crystal	system	method	remark	log10 of the relative uptake rate on Ru(0001) versus SiOCH at 250 °C	log10 of the relative uptake rate on Ru(0001) versus SiOCH at 350 °C
Ru(0001) (bare) versus SiOCH, represented by methylated amorphous SiO2 with 2.8 Si–CH3 and 1.4 OH per nm²	initial uptake of bis(ethylcyclopentadienyl)ruthenium after the inhibitor N,N-dimethylaniline (100 Pa; a layer with a one-molecule gap in each cell wherever it stays), precursor at 10 Pa	transition-state theory on r2SCAN+rVV10 (no better than guessing on published processes)	this method missed its lab check on sticking probabilities; first steps on ideal surfaces, not a film's selectivity; one patch of a glass that a learned potential made; the slab may have a lower form; this approach missed its lab check on selectivity; uptake on Ru(0001) is rough; uptake on SiOCH may be too high	18.6	15.6